First-principles data

With DFT-PBEsol, we obtain for the Pd2In (100) surface (Pnma) (slab thickness = 8.4 Å) an E_vac − EF of 4.37 eV.